r²SCAN run on Sc2NiAs in Cmcm, No. 63 finished: formation energy = -0.92 eV/atom
r2SCAN+rVV10 run on TlPbCl3 in Pnma finished: formation energy = -1.33 eV/atom
GGA-PBEsol run on Hf5Ge3B in P6_3/mcm, No. 193 finished: formation energy = -0.81 eV/atom
r²SCAN run on thorium molybdate (ThMo2O8) in I4/m, No. 87 finished: formation energy = -2.69 eV/atom [experimental value: ThMo2O8 (phase not stated): formation enthalpy = -2742.2 kJ/mol (298.15 K, solution calorimetry)]
r2SCAN+rVV10 run on Mg3CdTe4 in I-42m, No. 121 finished: formation energy = -0.90 eV/atom
HSE run on Ca2Zr3O8 in P-1, No. 2 finished: formation energy = -3.41 eV/atom
r2SCAN+rVV10 run on Cs2S4O13 in P-1, No. 2 finished: formation energy = -1.60 eV/atom
r²SCAN run on LiLuMg6 in P-43m finished: formation energy = 0.00 eV/atom
r²SCAN run on ScHf3N4Te2 in P-3m1, No. 164 finished: formation energy = -1.64 eV/atom
r²SCAN run on CoNiGeAs in Pmn2_1, No. 31 finished: formation energy = -0.21 eV/atom
HSE06+D3 run on Ti6TeS14 in R-3, No. 148 finished: formation energy = -1.19 eV/atom
r²SCAN run on PrCuAl3 in I4mm, No. 107 finished: formation energy = -0.51 eV/atom
r2SCAN+rVV10 run on yellow-phase rubidium tin iodide finished: formation energy = -1.01 eV/atom
r²SCAN run on Sc8Se3S4 in C2/m, No. 12 finished: formation energy = -1.83 eV/atom
r²SCAN run on CeMnSi in P4/nmm, No. 129 finished: formation energy = -0.59 eV/atom
r²SCAN run on Y2Tc2O7 in Fd-3m finished: formation energy = -2.75 eV/atom
r²SCAN run on Ca3PdN in Pm-3m finished: formation energy = -0.75 eV/atom
r2SCAN+rVV10 run on CuGa4As3Te2 in I-4m2, No. 119 finished: formation energy = -0.38 eV/atom
r²SCAN run on Cu2Cd3Ge2S8 in P-4, No. 81 finished: formation energy = -0.52 eV/atom
HSE run on ZrSn2 in Fddd, No. 70 finished: formation energy = -0.48 eV/atom
r2SCAN+U+rVV10 run on Co2ReO4(OH)3 in P-3, No. 147 finished: formation energy = -1.38 eV/atom
HSE run on Cs3LaH6 in Fm-3m, No. 225 finished: formation energy = -0.23 eV/atom
r²SCAN run on Ti2W2N5 in P-3m1, No. 164 finished: formation energy = -0.93 eV/atom
r2SCAN+U run on ZnFe2(SeO4)4 in P-1, No. 2 finished: formation energy = -1.02 eV/atom